r²SCAN+U gives NaAgCu2O4 [P-1] an energy of formation of -0.80 eV/atom.
G₀W₀@r²SCAN, with spin-orbit coupling where it matters, at 300 K gives ZnIn2Ga2As4Te [P1] (start: r²SCAN, carriers: electrons) a density-of-states mass of the electrons by G0W0 of 0.06 mₑ.
r2SCAN gives Cs2NaP3O9 [R3] a bulk modulus of 24 GPa.
r²SCAN+rVV10 predicts that Li2PdH6 [Fm-3m] has a net moment of 0.00 μB/atom.
r2SCAN gives YMg9 [P-6m2] a highest vibration at Γ, without the longitudinal shift of 264 cm⁻¹, a lowest optical vibration of 40 cm⁻¹ and a frequency of Y in step with its own copies of 73 cm⁻¹.
r2SCAN gives Hg2Mo2O7 [P-1] a density of 6.74 g/cm³, an energy above competing phases of 41 meV/atom and a cohesive energy of 4.51 eV/atom.
r2SCAN predicts that Ta2HgC [P63/mmc] has a volume of 15.4 Å³/atom.
DD-RSH-CAM with spin-orbit coupling gives SrAs [P-62m] a computed band gap of 0.78 eV.
PBEsol predicts that La6AuIn2 [P-62m] has a shear modulus of 17 GPa and a Young's modulus of 45 GPa.
Boltzmann equation in the hybrid HSE06 gives T′-La2CuO4 [I4/mmm] (temperature: 300) a mean width of the phonons, as a share of their frequency, at 300 K by the Boltzmann equation in HSE06 of 2.62 % and a share of the lattice thermal conductivity that is tunnelling between modes at 300 K by the Boltzmann equation in HSE06 of 4.49 %.
rev-vdW-DF2 predicts that NaLa2BiTeSe [P-3m1] has a net moment of 0.00 μB/atom.
r2SCAN gives ordered ZnGa0.8Al0.2 [P4/mmm] a net moment of 0.00 μB/atom.
HSE06+D3 gives Zn4GaSbTe4 [R3m] a computed least direct gap of 1.71 eV, a density of 5.79 g/cm³ and an energy above competing phases of 14 meV/atom.
Meep, on r²SCAN predicts that ErNbRuOs [F-43m] has a wire-grid extinction ratio at 365 nm of 43.7 dB and a wire-grid transmittance at 365 nm of 62 %.
r2SCAN predicts that PdSe [P42/m] has an energy of formation of -0.39 eV/atom.
r2SCAN predicts that MoO3 [P63/m] has an energy of formation of -2.02 eV/atom. In the lab, MoO3 (orthorhombic, Pnma) shows a formation enthalpy of -745 kJ/mol (298 K).